First-principles data

Cu2Ge in #189 by r2SCAN-L (remark: doubtful: it includes the strain energy of another functional's geometry) => formation enthalpy 0.14 eV atom⁻¹